Calculated properties

We ran r2SCAN+rVV10 on the In(110)/B<sub>6</sub>O(01-12) interface and found that its shortest distance across is 2.26 Å and its interface dipole is -0.734 eV.

When the NiSb<sub>2</sub>(101)/MgSb<sub>2</sub>O<sub>6</sub>(100) interface is calculated with r2SCAN+rVV10, the shortest distance across is 2.00 Å and the interface dipole is -1.49 eV.